Computed values

r²SCAN ΔSCF predicts that an In atom (with a share of the trapped electrons; neighbours O at 2.15, 2.22 and 2.36 Å; nearest metal Zn at 2.72 Å; 3.9 Å from the defect) at interstitial H (charge -1; as a hydroxyl; nearest metals Zn at 2.5 Å, Zn at 2.5 Å, Zn at 3.2 Å, Ga at 3.6 Å and In at 3.6 Å) in low-density non-crystalline InGaZnO4 (mass density 4.75 g/cm³) (remark: not checked against measurements; a learned potential made the glass; metals trap two of the electrons, and in HSE06 such forms are almost never as stable as charge +1; without the cell's charged background, about 0.2 eV higher per unit of positive charge) has a core-level In 3d binding-energy shift (relative to its element's mean in the defect-free film) of -0.61 eV.
LAK ΔSCF on r²SCAN geometries gives an In atom (neighbours O at 2.08, 2.17, 2.24, 2.30 and 2.62 Å; H at 1.81 Å; nearest metal In at 3.21 Å; 1.81 Å from the defect) at an O vacancy holding one H (charge +1; as H on metal; the missing O was bonded to 4 In; nearest metals In at 2.0 Å, In at 2.5 Å, In at 2.6 Å, In at 3.0 Å and In at 3.7 Å) in amorphous In2O3 (remark: not checked against measurements; a learned potential made the glass; without the cell's charged background, about 0.2 eV higher per unit of positive charge) a core-level In 3d binding-energy shift (relative to its element's mean in the defect-free film) of 0.42 eV.
LAK ΔSCF on r²SCAN geometries gives an In atom (with a share of the trapped electrons; neighbours O at 2.20, 2.20, 2.25 and 2.31 Å; nearest metal In at 2.99 Å; 1.68 Å from the defect) at an O vacancy (charge 0; the missing O was bonded to 3 In; nearest metals In at 1.7 Å, In at 2.1 Å, In at 2.1 Å, In at 3.1 Å and In at 3.6 Å) in non-crystalline In–Ga–Zn oxide with [In]:[Ga]:[Zn] = 10:1:1 (remark: not checked against measurements; a learned potential made the glass) a core-level In 3d binding-energy shift (relative to its element's mean in the defect-free film) of -0.11 eV.
LAK ΔSCF on r²SCAN geometries predicts that an In atom (neighbours O at 2.05, 2.15, 2.19, 2.19, 2.35 and 2.64 Å; nearest metal Ga at 3.04 Å; 3.16 Å from the defect) at interstitial H (charge +1; as a hydroxyl; nearest metals In at 2.5 Å, In at 2.7 Å, In at 2.7 Å, Ga at 2.8 Å and Ga at 2.9 Å) in amorphous indium-gallium oxide (3:1 In:Ga) (remark: not checked against measurements; a learned potential made the glass; includes a lasting rearrangement of the glass; without the cell's charged background, about 0.2 eV higher per unit of positive charge) has a core-level In 3d binding-energy shift (relative to its element's mean in the defect-free film) of 0.13 eV.
PBEsol ΔSCF on HSE06 geometries predicts that an In atom (bonded to 5 O at 2.06 to 2.27 Å; 3.3 Å from the defect's centre; 6.6 Å into the amorphous In3GaZn2O8 from the interface) at an O vacancy with added 2 H (charge +2; 6.0 Å into the amorphous In3GaZn2O8 from the interface) in a stack of amorphous Al2O3 on amorphous In3GaZn2O8 (remark: atoms' shifts narrowly missed their lab check; one small model of the interface; includes a wider rearrangement of the stack; the passivant doesn't stay bonded at the defect) has a core-level In 3d binding-energy shift (relative to the mean line inside the amorphous In3GaZn2O8 without the defect) of 0.79 eV, an initial-state part of the In 3d shift (relative to the mean line inside the amorphous In3GaZn2O8 without the defect) of 0.88 eV and a final-state (screening) part of the In 3d shift (relative to the mean line inside the amorphous In3GaZn2O8 without the defect) of -0.09 eV.
HSE06 ΔSCF on r²SCAN geometries predicts that an In atom (neighbours O at 2.04, 2.10, 2.11 and 2.34 Å; H at 1.87 Å; nearest metal In at 3.36 Å; 1.87 Å from the defect) at interstitial H (charge -1; as H on metal; nearest metals In at 1.9 Å, In at 2.0 Å, In at 2.7 Å, In at 2.9 Å and In at 3.4 Å) in amorphous indium-zinc oxide (5:1 In:Zn) (remark: not checked against measurements; a learned potential made the glass; usually not the lowest form at this charge; includes a lasting rearrangement of the glass; without the cell's charged background, about 0.2 eV higher per unit of positive charge) has a core-level In 3d binding-energy shift (relative to its element's mean in the defect-free film) of -0.33 eV.
r²SCAN ΔSCF predicts that the (In_{Zn}–V_{O}) defect complex in wurtzite zinc oxide (P63mc) (charge +1, atom: In with 3 O at 2.13 to 2.15 Å, part of the defect) (remark: such values missed their lab check, which had only other elements) has a core-level In 3d binding-energy shift (relative to In on Zn's site at charge +1) of -0.34 eV, an initial-state part of the In 3d shift (relative to In on Zn's site at charge +1) of 0.11 eV and a final-state (screening) part of the In 3d shift (relative to In on Zn's site at charge +1) of -0.45 eV.
LAK ΔSCF on r²SCAN geometries gives an In atom (with a share of the trapped electrons; neighbours O at 2.12, 2.14, 2.22, 2.31 and 2.52 Å; nearest metal Ga at 2.60 Å; 4.31 Å from the defect) at interstitial H (charge -1; as a hydroxyl; nearest metals Ga at 2.4 Å, In at 2.5 Å, Ga at 2.8 Å, Ga at 2.9 Å and In at 3.0 Å) in non-crystalline In–Ga–Zn oxide with [In]:[Ga]:[Zn] = 1:2:1 (remark: not checked against measurements; a learned potential made the glass; it may ionize in a larger cell; metals trap two of the electrons, and in HSE06 such forms are almost never as stable as charge +1; includes a lasting rearrangement of the glass; without the cell's charged background, about 0.2 eV higher per unit of positive charge) a core-level In 3d binding-energy shift (relative to its element's mean in the defect-free film) of -0.93 eV.